Calculated properties

HSE03 gives the (100) facet of WCoPt2 (No. 139) (film thickness 3.8 Å) a work function Φ of 5.16 eV. r²SCAN predicts that a neutral Si-on-Ni antisite in LaNiSiN (P4/nmm) (32-atom cell) has an average outward movement of the atoms coordinating the defect site of 0.106 Å and a greatest distance moved by any host atom of 0.108 Å. r²SCAN predicts that Ti4Ru5Si (P4/mmm) has a lattice parameter a of 3.041 Å and a cell parameter along the c axis of 15.12 Å. MACE-MPA-0 (machine-learned potential) predicts that the (11-20) facet of Sc6BiO12 (No. 148) (film thickness 9.4 Å) has an E_surf of 0.99 J/m2. GGA-PBEsol predicts that the (010) facet of Ca2YAu3 (No. 65) (film thickness 15.2 Å) has a near-Fermi-level density of states (DOS, window half-width ≈ 0.2 eV) of 0.655 states/eV per atom. BEEF-vdW predicts that Sc6IrTe2 (P-62m) has a cell volume per atom of 22.3 Å³/atom. r2SCAN+rVV10 predicts that a neutral Ga-on-Hf antisite in HfMn4Ga (F-43m) (24-atom cell) has a near-Fermi-level density of states (DOS, window half-width ≈ 0.4 eV) of 1.043 states/eV per atom, a spin polarisation in the vicinity of the Fermi level of 0.69 %, a net spin magnetic moment per cell of 35.81 μ_B and a maximum local spin moment of 2.953 μ_B. HISS gives Cd2Zn3S5 (No. 5) a calculated direct gap Eg,dir of 3.191 eV. GGA-PBEsol gives a neutral Al vacancy (next to 11 Al and 4 Cu) in RuCu3Al8 (C222) (36-atom cell, from the pure elements) a defect formation enthalpy ΔHf of 1.20 eV. HSE gives Zn-site Sb in orthorhombic zinc silicon nitride (sublattice concentration 1/8) a lattice parameter a of 5.280 Å, a b-axis lattice constant of 6.377 Å, a cell parameter along the c axis of 5.083 Å, a mean dopant–neighbour distance over the 4 closest atoms of 2.358 Å and a relative change in volume per atom of 3.904 %. PET-OMat-S (machine-learned potential) predicts that MnWPtNi (Pmmm) has a cell volume per atom of 13.4 Å³/atom. r²SCAN gives the (010) facet of SrMn2F6 (No. 12) (film thickness 6.1 Å) (remark: not the ground state) an E_surf of 0.48 J/m2. GGA-PBEsol predicts that SnPt2O6 (No. 12) (remark: doubtful) has an effective mass of electrons of 1.02 m0. r2SCAN+D3(BJ) gives silver(II) triflate (No. 2) an E_f of -1.38 eV atom⁻¹. GAM predicts that the (001) facet of Pd7ZnSb2As2 (No. 139) (film thickness 14.9 Å) has a work function Φ of 4.51 eV. HSE gives Ti-site Hf (site 2 of 4) in Ti9NbZn2 (No. 123) (sublattice concentration 1/18) a near-Fermi-level density of states (DOS, window half-width ≈ 0.4 eV) of 0.860 states/eV per atom. LDA predicts that UPdIn (P-62m) has a net magnetic moment μ of 0.73 μB/atom. Experimentally, UPdIn (P-62m) has a saturation moment per atom of 0.1 μB (ZrNiAl type, single crystal, square-up +-++- structure below 8.5 K, neutron diffraction). HSE predicts that a neutral P vacancy (site 3 of 3) in Ga6P3As2Sb (Pmm2) (24-atom cell, from the pure elements) (remark: doubtful: it includes the strain energy of another functional's geometry) has a defect formation enthalpy ΔHf of 3.00 eV. optB88-vdW gives a two-dimensional (2D) nanosheet of Hf3S2SeTe3 (No. 146) (N = 2 layers) (remark: doubtful) an ionisation energy of 4.81 eV. SCAN predicts that the (110) facet of NaPbIrH6 (No. 216) (film thickness 10.4 Å) has an ionisation energy of 5.09 eV. GGA-PBEsol predicts that Hf4TiVN4 (No. 8) has a bulk modulus of 223 GPa. GGA-PBEsol predicts that Ca2AgIn (No. 225) (remark: without LO-TO splitting) has a highest phonon wavenumber at q = 0 (without LO–TO splitting) of 188 cm^-1. PET-MAD-S 1.6+D3(BJ) (machine-learned potential) predicts that the (001) facet of Ca2BiF (No. 14) (film thickness 6.9 Å) has an E_surf of 0.58 J/m2. GGA-PBEsol predicts that the (100) surface of Y2ScAu (Imm2) (7.1 Å film) has a work function Φ of 3.17 eV.